BaGeAs₂O₈ (space group C2/m, #12), (001)-plane biaxial strain: +1%, cell clamped out of plane by DFT (LDA) => calculated energy gap 3.00 eV
V₅NbHf₂S₁₂ (space group P1, #1) by DFT-PBEsol => calculated energy gap 0.38 eV